Mg2 Pd3 Sn2 (R3m), (112̄0) face, slab thickness = 9.0 Å by r2SCAN meta-GGA → workfunction 4.2 eV
NbFeIrAl (F-43m), (110) surface, 4.3 Å film by r²SCAN+rVV10 → workfunction 4.6 eV
Al2 Cu2 Ni1, slab cut parallel to the (0001) plane, ~10 Å thick, indexed on the ordered crystal's axes by HSE12s → workfunction 4.3 eV
O6 Ta2 V1 (P3̄1m), (112̄0) face, slab thickness = 5.2 Å by DFT (PBEsol) → workfunction 4.4 eV
Cu3 Sn1 (Pm3̄m), (111) face, slab thickness = 11.0 Å by r²SCAN+SOC → workfunction 4.5 eV
Y3Ge2 (P4/mbm), (100) surface, 11.3 Å film by HISS → workfunction 3.1 eV
ordered TaW₄.₅Mo₀.₅ (P3̄m1), (101̄0) face, slab thickness = 7.8 Å by r²SCAN+D3(BJ)-ATM → workfunction 4.3 eV
Al4 Co1 Ni4 Ti1 (Cm), (010) face, slab thickness = 6.1 Å by mBEEF → workfunction 4.8 eV
Ba2 Sr1 Zn1, slab cut parallel to the (110) plane, thickness ≈ 8 Å, Rb substituted for the outermost Ba by optB88-vdW (remark: doubtful) → workfunction 1.0 eV
Co2 Cs1 S2 (I4/mmm), (101) face, slab thickness = 10.7 Å by r2SCAN meta-GGA → workfunction 3.9 eV
B2 C1 Ni2 Sc1, slab cut parallel to the (100) plane, ~8 Å thick, indexed on the ordered crystal's axes, outermost Ni replaced by Co by DFT (PBEsol) → workfunction 4.5 eV
Cr1 O4 Pd1 (I4₁md), (110) face, slab thickness = 8.9 Å by r²SCAN+rVV10 → workfunction 6.6 eV
Ir3Ni (P4/mmm), (110) surface, 7.6 Å film by r2SCAN meta-GGA → workfunction 5.5 eV
ordered PtS₀.₅Se₁.₅, Sb_{Se} defect (site 5 of 6) in a sheet, x_Sb = 16.7% by HSE06 hybrid DFT (remark: doubtful) → workfunction 6.0 eV
Ba3 Ge4 Zn2, slab cut parallel to the (110) plane, ~8 Å thick, indexed on the ordered crystal's axes, outermost Zn replaced by Hg by DFT (PBEsol) → workfunction 3.0 eV
S1 Sb1 Sc2 (R3m), (112̄0) face, slab thickness = 3.7 Å by r²SCAN+SOC → workfunction 4.0 eV